First-principles data

crystal & symmetry & case & functional & remark & result \\
\hline
TiGe & Cmcm & - & WC & - & density of electronic states g(E) within roughly 0.4 eV on either side of the Fermi level 0.605 states/eV per atom \\
SbGa₃P₄ & P3m1 & - & r2SCAN & - & formation energy per atom -0.20 eV per atom \\
FrBiCl₆ & R3̄ & - & PBEsol & doubtful & ε_s 7.2 \\
Ag₂CuSiTe₄ & I4̄2m & - & MACE-MPA-0 (machine-learned potential) & - & compression modulus 40 GPa \\
CaCdGa₃ & I4̄m2 & - & BEEF-vdW & without LO-TO splitting & highest-frequency Γ mode without LO–TO splitting 228 cm^-1 \\
LaPdZnGa₂ & F222 & - & PBEsol & - & volume 19.1 A^3/atom \\
SnZnS₂ & P3m1 & - & LDA & - & volume 21.8 A^3/atom \\
In₂BiSbS₂ & Cm & - & PET-OMat-S+D3(BJ) (machine-learned potential) & - & volume 28.4 A^3/atom \\
TlInSeI₆ & I4̄ & - & r2SCAN & - & formation energy per atom -0.42 eV per atom \\
HfZrTa₂Ge₂ & I4mm & +0.5% uniaxial strain along [110] & r2SCAN & - & cell length a 3.873 Å; c-axis lattice parameter 14.79 Å; density 11.63 g/cc; average nearest-neighbour interatomic distance 2.769 Å; shortest Ge–neighbor distance in the first coordination shell 2.776 Å; longest Ge bond length in the first coordination shell 2.814 Å \\
Au3Cu5 & Cmmm & at 9 GPa & r2SCAN & without LO-TO splitting & highest-frequency Γ mode without LO–TO splitting 233 cm^-1 \\
CdHg₄Te₅ & I4̄ & - & Stillinger-Weber (force field) & - & volume 33.8 A^3/atom \\
Sr2AlSbO6 & I4/m & - & PBEsol & - & volume 11.7 A^3/atom \\
Pb₂Sn₂Se₂TeS & Pmm2 & - & r2SCAN & - & volume 29.4 A^3/atom \\
BePbGe₂P₄ & I4̄ & - & r2SCAN & - & formation energy per atom 0.05 eV per atom \\
half-Heusler ErPtBi & - & -1% biaxial strain in the (001) plane & WC & doubtful: the run may have ended in a false, metastable or unconverged electronic or spin state & density of electronic states g(E) within roughly 0.2 eV on either side of the Fermi level 6.032 states/eV per atom; Fermi-surface average of v_F 0.376 10⁵ m/s; DOS spin polarization near E_F -94.47 %; maximum local spin moment 2.576 Bohr magnetons \\
LaBiInS₄Cl & Cm & - & HSE06 & - & computed band gap 2.48 eV \\
Hf₂Pt₂ZnHg & C2/m & +1.6% biaxial strain in the (001) plane & r2SCAN & without LO-TO splitting & highest-frequency Γ mode without LO–TO splitting 205 cm^-1 \\
La₂Al₂S & R3̄m & - & PBEsol & - & lowest q = 0 optical phonon frequency ν_opt (minus sign if imaginary) 105.8 cm^-1; e-ph resistivity at 300 K (I ∥ ab) 34.02 micro-ohm cm; c-axis electron-phonon resistivity at 300 K 36.94 micro-ohm cm; electron-phonon mass enhancement parameter λ 0.242; electron MFP at 300 K 10.85 nm \\
SnSbAsO₆ & P312 & - & HSE06 & - & lowest q = 0 optical phonon frequency ν_opt (minus sign if imaginary) 37.20 cm^-1 \\
BaAg₂O₂ & I4₁/amd & - & r2SCAN & - & computed band gap 2.17 eV \\
La₂NiRhGe₆ & Amm2 & - & PBEsol & - & formation energy per atom -0.76 eV per atom \\
CoNi2Ga3 & P4/mmm & at 8 GPa & HSE06 & - & density of electronic states g(E) within roughly 0.2 eV on either side of the Fermi level 0.233 states/eV per atom \\
PtCu₄ & I4/m & - & AM05 & - & volume 12.1 A^3/atom \\